Calculated properties

compound	symmetry	case	functional	result
ScAlN2	P4/mmm, #123	external pressure of 6 GPa	GGA-PBE	V/N 9.9 Å^3/atom
GeSiO4	P21/c, #14	-0.5% uniaxial strain parallel to [010]	PET-OMAD-S (machine-learned potential)	V/N 8.6 Å^3/atom
AlBN2	R3m, #160	(0001) plane strained biaxially by -2%	GGA-PBEsol	ΔE vs. the undeformed cell 12.66 meV per atom; average in-plane stress (σxx + σyy)/2 (tensile > 0) -12.61 GPa
Zn2SSe	P3m1	-1.5% biaxial strain in the (0001) plane	MS2	CBM effective mass 0.16 m_0
lutetium orthoaluminate (LuAlO3)	R3c, #161	(0001) plane strained biaxially by +1.6%	GGA-PBEsol	harmonic average of the effective mass of holes over crystal directions 0.868 m_0; ΔE vs. the undeformed cell 7.208 meV per atom; average in-plane stress (σxx + σyy)/2 (tensile > 0) 7.416 GPa
W3MoS3Se5	P3m1, #156	-	HSE06@PBE	calculated lowest direct band-gap energy E_dir 1.941 eV
cobalt monosilicide (CoSi)	Fm-3m, #225	-	GFN1-xTB (tight binding)	V/N 13.0 Å^3/atom
LiSrN	P42/mmc, #131	-	PET-MAD-S 1.6 (machine-learned potential)	bulk elastic modulus 55 GPa